{"formula": "amorphous SiO2 with 4.1 nm⁻² Si-CH3", "case": "one impact of a neutral 25 eV H atom, incident along the normal, on a line that passes 0.98 Å from H 1.2 Å above the top and 1.54 Å from H 1.4 Å above the top, slab at 0 K, at the moment of the greatest force on the projectile", "xc": "r²SCAN", "remark": "not checked against measurements; one trajectory, not a mean; a learned potential made the glass", "potential energy with respect to the substrate at rest and the projectile at infinite separation [eV]": 10.67}
{"formula": "hydroxylated monoclinic HfO2(-111), with 2.3 terminal OH and 2.3 bridging OH per nm², after 3.1 exchanges per nm² of OH for Cl", "case": "one impact of a neutral 25 eV Ar atom, incident along the normal, on a line that passes 0.33 Å from Hf 1.4 Å below the top and 1.66 Å from O 0.9 Å below the top, slab at 0 K, at the moment of the greatest force on the projectile", "xc": "r²SCAN", "remark": "not checked against measurements; one trajectory, not a mean", "potential energy with respect to the substrate at rest and the projectile at infinite separation [eV]": 20.58}